Computed values

Calculations on the (01-12) facet of rhombohedral Mn3WO6 (space group R-3) (MnO2 termination above Mn, from the bulk band edges) with DFT-HSE06 yield an IP of 5.33 eV.
Calculations on the (112) facet of tetragonal TiGeO4 (space group I-4m2) (2 O termination above TiGe, from the bulk band edges) with DFT-r2SCAN yield an IP of 8.40 eV.
Calculations on the (001) facet of double perovskite Ca2CrTaO6 (2 O termination above CrTa, from the bulk band edges) with r²SCAN+U yield an IP of 5.50 eV.
Calculations on the (021) facet of monoclinic GdBiO4 (space group C2/c) (a half layer of O termination above O, a half layer of O and O, from the bulk band edges) with DFT-HSE06 yield an IP of 7.38 eV.
With DFT-HSE06, we obtain for the (100) facet of triclinic barium hexatitanate (BaTi6O13) (space group P-1) (O termination above O and TiO, from the bulk band edges) an IP of 8.19 eV.
With DFT-HSE06, we obtain for the (001) surface of Ca7CuPt2O12 (space group C2) (ending in O over 2 Ca, from the bulk band edges) an IP of 4.37 eV.
With DFT-HSE06, we obtain for the (111) facet of cubic La3YO6 (space group Ia-3) (3 O termination above 3 O and 3 O, from the bulk band edges) an IP of 5.94 eV.
Calculations on the (100) facet of cubic NiSi64 (space group P-43m) (8 Si termination above NiSi8, from the bulk band edges) with DFT-HSE06 yield an IP of 5.00 eV.
With DFT-HSE06, we obtain for the (010) surface of PN2H (space group P212121) (ending in N over H, from the bulk band edges) an IP of 8.11 eV.
With DFT-HSE06, we obtain for the (11-2) surface of CaTiF5 (space group C2/c) (ending in F over F and F, from the bulk band edges) an IP of 6.10 eV.
Calculations on the (110) facet of cubic rubidium fluorosilicate (Rb2SiF6) (space group Fm-3m) (2 F termination above Rb2SiF2, from the bulk band edges) with DFT-r2SCAN yield an IP of 8.91 eV.
Calculations on the (0001) facet of hexagonal NaBeAs (space group P63/mmc) (a half layer of Na termination above BeAs, from the bulk band edges) with DFT-HSE06 yield an IP of 2.17 eV.
With DFT-HSE06, we obtain for the (101) surface of YScO3 (space group Ibca) (ending in ScO2 over O, from the bulk band edges) an IP of 5.91 eV.
Calculations on the (001) surface of LiMn2O4 (space group C2/m) (ending in half a plane of Mn over Li, from the bulk band edges) with DFT-HSE06 yield an IP of 4.65 eV.
Calculations on the (103) facet of orthorhombic BaSr2O3 (space group Immm) (BaSr2O3 termination above BaSr2O3, from the bulk band edges) with DFT-r2SCAN yield an IP of 3.42 eV.
With DFT-HSE06, we obtain for the (0001) facet of rhombohedral KErTe2 (space group R-3m) (a half layer of K termination above Te, from the bulk band edges) (remark: 4f levels left out) an IP of 2.07 eV.